Simulation summary

BEEF-vdW run on tetragonal LaRuCoB2 in I-4m2, No. 119, (100) slab, 11.3 Å thick film finished: density of states within about 0.2 eV of the Fermi level = 0.545 states/eV per atom
HSE06 hybrid DFT run on tetragonal Sn4PSe3 in I4/mmm, No. 139, (100) slab, 8.7 Å thick film finished: density of states within about 0.2 eV of the Fermi level = 0.167 states/eV per atom